1. MnAu7 (#139), neutral Mn vacancy defect, 32-atom cell: PBEsol+DMFT largest paramagnetic-state d-shell local moment at long times 3.959 Bohr magnetons, largest instantaneous d-electron local moment 4.026 Bohr magnetons